First-principles data

When MgO₃Te (P6₃22, #182) is calculated with r2SCAN+rVV10, the net magnetization is 0.00 μB per atom.
We ran HSE06+D3 on CuHgITe (Pmma, #51) and found that its net magnetization is 0.00 μB per atom.
When In₂S₃ (R3̄c, #167) is calculated with r2SCAN+rVV10, the net magnetization is 0.00 μB per atom.
When Ni₁₄ScSi (P4/mmm, #123) is calculated with r²SCAN, the net magnetization is 0.47 μB per atom.
We ran HSE06+D3 on AlTe (C2/m, #12) and found that its net magnetization is 0.00 μB per atom.
When BNb₁₁Si₁₁Ta (Cm, #8) is calculated with r²SCAN, the net magnetization is 0.00 μB per atom.
When Cu4SiTe4 (Pnma) is calculated with r²SCAN, the net magnetization is 0.00 μB per atom.
We ran r2SCANh on Ba24N7HF24 (Cm) (remark: the magnetic order is undecided) and found that its net magnetization is 0.04 μB per atom.
We ran r2SCANh on CdO₄U (P2₁/c, #14) and found that its net magnetization is 0.00 μB per atom.
When C₃Cr₄ (Pm3̄m, #221) is calculated with r²SCAN, the net magnetization is 0.00 μB per atom.
When Ag₃Cd₂In₁₃Ni₆ (P3̄m1, #164) is calculated with r²SCAN, the net magnetization is 0.00 μB per atom.
We ran r2SCAN+rVV10 on AgCs₄I₃ (P4/mmm, #123) and found that its net magnetization is 0.00 μB per atom.
When Si4O7Te (Cmc21) is calculated with r²SCAN, the net magnetization is 0.00 μB per atom.
We ran r²SCAN on PtSn₄ (Ccce, #68) and found that its net magnetization is 0.00 μB per atom.
We ran r2SCAN+rVV10 on NaGeSi2As3 (P63/m) and found that its net magnetization is 0.00 μB per atom.
We ran r²SCAN on PoO2 (Fm-3m) and found that its net magnetization is 0.00 μB per atom.